DFT results

a bilayer of GaSe-type Ga2SeTe (Se-Ga-Ga-Te from the bottom) on ZrSe2 sliding from AbC AbbA to AbC BccB stacking, sites lettered from the bottom, anions in capitals, strained to a common lattice by rev-vdW-DF2 (remark: not checked against measurements) => lattice constant 3.856 Å
antiparallel bilayer of GaSe-type AlS on HfS2 sliding from AbC AccA to AbC BaaB stacking, bottom-up stacking notation, uppercase anions, strained into a commensurate 1×1 cell by r2SCAN+rVV10 (remark: not checked against measurements) => lattice constant 3.590 Å, biaxial strain of the HfS2 layer -1.02 %, biaxial strain of the GaSe-type AlS layer 0.93 %, change in the electrostatic potential step (vacuum above minus below) -28.9 mV, switchable 2D polarization (half the magnitude of the change in the vertical dipole per area) 0.128 pC/m, interlayer binding energy (in AbC AccA stacking) 16.02 meV/Å²